| Formula | Space group | System | Method | Remark | Result |
|---|---|---|---|---|---|
| Cl-adsorbed RuAl(110) (θ = 8.0 Cl/nm², initially adsorbate-free surface) | - | 1.00 nm² surface cell | rev-vdW-DF2//r²SCAN+rVV10 | r2SCAN+rVV10 missed its lab check on level shifts; r2SCAN+rVV10's magnetism here may be an artefact | electron work function 5.01 eV; work-function difference, modified minus unmodified surface 0.09 eV |
| SrTiO3/BaTiO3 superlattice (perovskite structure, (110) orientation) | - | 1 and 1 cation planes in turn, stress-free, space group Pm, pseudocubic axes a ≤ b | PBEsol | not checked against measurements; omits the quantum motion that keeps real SrTiO3 non-polar | mean Ti polar displacement ⟨ua⟩ 0.089 Å; average polar shift of Ti in the b direction 0.089 Å; polar displacement parallel to c averaged over titanium sites 0.044 Å |
| substitutional Ni on Si sites at the (112)[1-10] symmetric tilt grain boundary of C11b-MoSi2 | - | substitutional solute on the Si sublattice at the boundary plane, 0.82 nm²/solute | r2SCAN | not checked against measurements; the solute relaxes over 1 Å off that site | E_seg vs. substitutional solute in bulk MoSi2 (E_seg < 0: segregation favored) -1.16 eV |
| wet-etch step in which H3PO4 and H3O⁺ in water jointly break the Si-O bond of the SiO2 cluster model Si(OSiH3)(OH)2-OSiH3 | - | associative reaction path, 1 M etchant as a preformed complex, 3 added explicit waters | ωB97M-V/C-PCM//B3LYP-D4 | this method missed its lab check | ΔG of the reactant complex vs. separated reactants (25 °C) 20.8 kJ mol⁻¹; ΔG of TS1 for Si-O bond formation at 25 °C with respect to the separate reactants 57.4 kJ mol⁻¹; Gibbs free energy at 25 °C of adduct intermediate Int1 referenced to the infinitely separated reactants 46.1 kJ mol⁻¹; G_rel of the 2nd TS (H transfer, 25 °C, reference: reactants at infinite separation) 68.2 kJ mol⁻¹; ΔG of the second intermediate vs. separated reactants (adduct, 25 °C) 63.3 kJ mol⁻¹; Gibbs free energy change from the separated reactants to the product complex at 25 °C 37.6 kJ mol⁻¹ |
| AlCl3 adsorbed on bare Mo(110) | - | coverage 0.89 per nm², intact | r²SCAN+rVV10 | at best metastable, as a reacted form is lower in r2SCAN+rVV10 | surface deformation energy 0.19 eV; deformation energy of the adsorbate 2.13 eV; adsorbate-surface interaction energy relative to the deformed fragments -5.07 eV; ΔEc,nl on adsorption (nonlocal dispersion term) -0.48 eV; adsorption-induced change in zero-point energy 0.00 eV; highest harmonic wavenumber of the adsorbate 532 cm-1 |
| Zn in place of one Al atom 4.2 Å below the Al/Ni-terminated NiAl(110) surface | - | - | RPBE on rescaled rev-vdW-DF2 geometries | the same calculation in rev-vdW-DF2 missed its lab check on pure metals | substitution energy E_sub (Zn on the Al site, elemental solid reference states) 0.77 eV |
| rutile MgF2 | P42/mnm | interstitial Cu | HSE06 | a lower state may be missing; this method missed its lab check on levels | ZPL position for electron capture by a center of charge +2 5.86 eV; reorganisation energy λ for electron capture by a centre of charge +2 2.27 eV; mean energy of the phonons coupled to electron capture by a center of charge +2 62 meV; lower bound on the electron–phonon coupling strength (Huang–Rhys S) for electron capture at defect charge +2 36.6; configuration-coordinate crossing-point barrier for electron capture by the +2 charge state 1.42 eV; peak photon energy emitted if electron capture by the +2 charge state is radiative 3.59 eV |
| β-Ga2O3 | - | P dopant on an O site, charge 0, spin 1/2, on the O site with 3 Ga at a mean 1.91 Å, about Cs symmetry, nucleus: O with 3 Ga at 1.84 to 1.96 Å, 3.16 Å from the atom with the most spin, mean of 2 alike | r²SCAN on HSE06 geometries | this charge is never the stable one; in a test radical the isotropic part was over 25% off the all-electron value | ¹⁷O isotropic hyperfine coupling constant -18.6 MHz; ¹⁷O anisotropic HFCC A_aniso (A∥ = A_iso + 2A_aniso) -4.31 MHz |
| clean α-Al2O3(0001) | - | Cl atom (bonded to Si; one of 3 alike) of intact adsorbed SiCl4, coverage = 0.73/nm2 | r²SCAN ΔSCF on r²SCAN+rVV10 geometries | not checked against measurements; at best metastable, as a reacted form is lower | Cl 2p3/2 BE shift (reference: Cl attached to Si in SiCl4 vapor) -0.40 eV; Cl 2p3/2 XPS shift due to initial-state effects, relative to Si-bound Cl in SiCl4 vapor 0.50 eV; screening term in ΔEB(Cl 2p3/2) relative to Si-bound Cl in SiCl4(g) -0.90 eV |
| bare Si(100), with buckled dimers (p(2×2)) | - | O atom (in C3H9OSi; bonded to Si, and to Si of the surface) of reacted SiMe3(OMe) (split into C3H9OSi (on Si) and CH3 (on Si)), coverage 0.85 per nm² | PBEsol ΔSCF on r²SCAN+rVV10 geometries | not checked against measurements; other products may be lower | core-level O 1s binding-energy shift (relative to O bonded to C and Si in gaseous SiMe3(OMe)) -1.32 eV |
| reaction SiH3OCH(CH2N(CH3)2)(CH3)* → dmap* + SiH3* on Ni/Si-terminated NiSi(010) (axes b < a < c) | - | dmap: 1-dimethylamino-2-propoxide | r²SCAN+rVV10//rev-vdW-DF2 | the same calculation in rev-vdW-DF2 missed its lab check; the saddle has no imaginary mode on a rigid slab; the barrier may be too low, as DFT didn't follow the whole path; it probably has a faster way to split | barrier height from the adsorbed reactant to the transition state 0.06 eV; transition-state energy referenced to the vapor-phase reactant -1.95 eV |
| electron-induced heterolytic dissociation AlH2(PH3) → AlH2⁻ + PH3⁺ in the gas phase | - | - | ωB97M-V//ωB97X-D3(BJ) | not checked against measurements | Eth (thermochemical, 0 K) 9.23 eV |
| fourth transition state in the aqueous cleavage of the Si-N bond of Si(NH2)2F-NH2 (a cluster model of silicon nitride) by HF with H3O⁺ | - | 3 further explicit waters, etchant at 1 mol/L, its parts already together, associative path; at this point: Si-N breaks | ωB97M-V/SMD//B3LYP-D4 | - | Si–N(leaving group) Wiberg bond index 0.08; IAO net charge q(Si) of the central atom 1.95 e; IAO charge q(N) of the leaving atom -0.86 e |
| gas-phase reaction WCl5 + Si(OCH3)(OSiH3)3 → W(OSi(OSiH3)3)Cl4 + CH3Cl | - | second reactant: a molecular model of a methoxy group; surface modeled: silica | PW6B95-D3(BJ)//ωB97X-D3(BJ) | not checked against measurements; strong spin-orbit coupling is left out | transition-state enthalpy at 298 K (relative to the separated reactants, doublet path, step 1 of 2) 62.1 kJ/mol |
| C49 HfSi2 | Cmcm | r2SCAN structure, axes c < a < b | r²SCAN+SOC | - | ballistic conductance per unit area across the (001) plane 0.406 ×10¹⁵ S/m²; ballistic conductance per unit area across the (100) plane 0.354 ×10¹⁵ S/m²; ballistic conductance per unit area across the (010) plane 0.216 ×10¹⁵ S/m²; ballistic conductance per unit area across the (110) plane 0.348 ×10¹⁵ S/m²; ballistic conductance per unit area across the (101) plane 0.376 ×10¹⁵ S/m²; ballistic conductance per unit area across the (011) plane 0.399 ×10¹⁵ S/m² |
| beta-Si3N4 | P6_3/m | vanadium dopant on a Si site, isotropic average, defect density 1e20 cm-3, -1 charge state, 2 unpaired spins, electron-phonon scattering not included | PBEsol (partly with r²SCAN force constants) + T-matrix and Boltzmann transport | the same calculation in r2SCAN missed its lab check on dopants that give free carriers; the defect's scattering is probably a little low; leaves out scattering by the defect's spin or reorientation; this method makes the pure crystal's conductivity far too high | κph at 300 K for a 20 nm phonon-boundary scattering length 16.1 W m⁻¹ K⁻¹; κph at 300 K for a 100 nm phonon-boundary scattering length 28.5 W m⁻¹ K⁻¹; κph at 300 K for a 1000 nm phonon-boundary scattering length 45.3 W m⁻¹ K⁻¹ |
| 8-formula-unit anatase TiO2 cell containing 2 Al_Ti and 1 oxygen vacancy (V_O) | - | lowest arrangement found, (001) film at +2% biaxial strain, space group P-1 | r²SCAN+rVV10 | not checked against measurements | effective coordination number of Ti 5.4; maximum atomic displacement of Ti relative to its ideal position 0.48 Å; maximum atomic displacement of O relative to its ideal position 1.28 Å |
| dissociative electron ionization of gaseous Mn(O2CH) to rearranged O2CH⁺ + Mn + 2e⁻ | - | - | B2GP-PLYP-D3(BJ)//ωB97X-D3(BJ) | not checked against measurements | Eth (thermochemical, 0 K) 11.22 eV |
| gas-phase dissociative ionization e⁻ + C5F12 → n-C4F9⁺ + CF3 + 2 e⁻ | - | parent molecule: perfluoropentane | PBE0-D3(BJ)//ωB97X-D3(BJ) | - | Eth (thermochemical, 0 K) 12.58 eV |
| 2H-MoTe2 (space group P63/mmc) with As replacing 2.08% of the Te atoms (5.4×10²⁰ cm⁻³) | - | bulk layered material, ordered neutral dopants, lattice constants fixed at pristine r2SCAN+rVV10 values, SOC neglected | r²SCAN on r²SCAN+rVV10 geometries | not checked against measurements | VBM energy of the doped crystal relative to the pristine VBM, after alignment at the host cores 0.127 eV; fraction of spectral weight preserved at the valence band edge 79 %; projection of the VBM state onto As 5.8 %; conduction-band shift ΔEc relative to the undoped crystal, aligned at the host cores 0.029 eV; conduction-band-edge spectral weight after doping 98 %; atom-projected weight of As at the conduction band edge EC 0.2 % |
| amorphous SiO2 with 4.1 OH per nm² | - | reaction Ru(tmm)(CO)3 → Ru(tmm)(CO)2* + CO (Ru(tmm)(CO)3 = tricarbonyl(trimethylenemethane)ruthenium) at a full inhibitor layer of 2,2,6,6-tetramethyl-3,5-heptanedione (enol) (bound by Hthd + OH* → C11H19O2* + H2O; 1.4 per nm²), less one molecule per cell,, 1.45 nm² cell | ωB97M-V//r²SCAN+rVV10 | not checked against measurements; one patch of a glass that a learned potential made; the slab has a lower form | ΔE_rxn (separated reactants → adsorbed products) 0.24 eV; reaction energy from the separated reactants to the separated products 0.52 eV |
| clean C54-TiSi2(001) | - | inhibitor layer of butylphosphonic acid (bound by BuPO3H2 → PC4H10O3* + H*), 1.57 nm² supercell | r²SCAN+rVV10 | this method missed its lab check on layers' densities and losses; sensitive to the site; the slab has a lower form | saturation coverage, until sites run out or further molecules gain over 1.7 eV less than the first 3.8 molecules per nm² |
| transition state of the gas-phase abstraction reaction between SiH3N(CH3)2 and OH to give SiH2N(CH3)2 and H2O | - | reaction path with spin multiplicity 2 | ωB97X-D3(BJ) | - | imaginary frequency magnitude 300 cm-1; Si–O bond length (additional bond between the reactants) 2.91 Å; Mayer bond order of the extra silicon–oxygen bond connecting the two reactant fragments 0.13; Hirshfeld fragment charge (first reactant) 0.09 e; integrated spin density on the atoms of reactant 1 0.21 |
| substitutional F at the O site in amorphous InGaZnO4 quenched at 270 K/ps | - | O site, original bond lengths 1.80 Å (Ga), 2.16 Å (In), 2.17 Å (In) | HSE06 | a learned potential made the glass; not checked against measurements; one site in one model | (+/−) defect level below the bottom of the conduction band -0.24 eV |